formula & symmetry & method & result \\
\hline
SrCaNCl & R3m, rhombohedral & r2SCAN & calculated smallest direct gap 2.433 eV \\
In-Al compound In$_2$Al & P4/mmm, tetragonal & SOGGA & resistivity times mean free path, ρλ (along c) 6.956 10⁻¹⁶ Ω m² \\